First-principles data

According to LAK, cubic Ba2InPO6 (Fm-3m, No. 225) has a volume per atom of 12.7 Å^3/atom.
According to r2SCAN+D4, tetragonal intermetallic CaMgZn2Ga (I-4m2, No. 119) has a volume per atom of 20.0 Å^3/atom.